Simulation summary

Within r2SCAN+U+rVV10, monoclinic TlMnO₂(OH)·H₂O (C2) is found to have an atomic volume of 11.4 Å^3/atom.
trigonal Ir₂ThP₂ (P3₁21) was studied in DFT-r2SCAN, where its formation energy from the elements equals -1.02 eV per atom.
In experiments on HgS (P3121), the band gap is 2.0 eV (red form). monoclinic HgS (C2/c) was studied in DFT-HSE06, where its theoretical minimum direct energy gap equals 2.47 eV.
rhombohedral BiRbSe₂ (R-3m) was studied in r2SCAN+rVV10, where its density ρ equals 5.94 g/cc, its decomposition energy ΔEd (compound minus competing phases) equals -43 meV atom⁻¹ and its atomization energy per atom equals 3.11 eV per atom.
Within DFT-r2SCAN, cubic ZnLu₂O₄ (Fd-3m) is found to have a formation energy from the elements of -3.08 eV per atom.
rhombohedral Ac₃Fr₂SbPo₄ (R-3m) was studied in the RPA on the volume (on PBEsol's orbitals), where its V_RPA equals 45.89 Å^3/atom.
orthorhombic Co₂MnTaB₆ (Amm2) (no spin) was studied in DFT-r2SCAN, where its formation energy from the elements equals -0.31 eV per atom.
Within r2SCAN+U, triclinic TiCu₂F₈ (P-1) is found to have a largest atom-resolved magnetic moment of 0.75 μB, a magnetisation μ0M of 0.00 T and an E(lowest non-FM order) − E(FM) of -12.2 meV per magnetic atom.
FeOF (P4/mbm) was studied in r2SCAN+U, where its formation energy from the elements equals -1.95 eV per atom.
Within DFT-r2SCAN, monoclinic IrCsO₄ (C2/c) is found to have a formation energy from the elements of -0.99 eV per atom.
loellingite FeAs₂ was studied in DFT-PBE, where its net spin moment equals 0.00 μB/atom.
Within DFT-r2SCAN, monoclinic Sc₃SbTe₃ (P2₁/m) is found to have a density ρ of 5.17 g/cc, a decomposition energy ΔEd (compound minus competing phases) of 26 meV atom⁻¹ and an atomization energy per atom of 4.39 eV per atom.
Within DFT-PBE, orthorhombic VCu₂RbS₄ (Ama2) is found to have a formation energy from the elements of -0.85 eV per atom.
Within DFT-PBE, orthorhombic MgDyLaSrS₅ (Cmc2₁) is found to have a formation energy from the elements of -1.99 eV per atom.
Within r2SCAN+rVV10, LaScSb (I4/mmm) is found to have an E(lowest non-FM order) − E(FM) of 6 meV per magnetic atom.
Within DFT-HSE06, tetragonal Ag₃PSe₄ (I-42m) is found to have a theoretical minimum direct energy gap of 1.38 eV.